Computed values

With r²SCAN, we obtain for substitutional rhodium on the aluminum site in CuAu-I Ga0.5Al0.5As (an ordered alloy) (remark: this charge state isn't settled) a shortest Rh–As bond length, q = 0 of 2.40 angstrom and a distance of the Rh atom from the lattice site, charge 0 of 0.01 angstrom.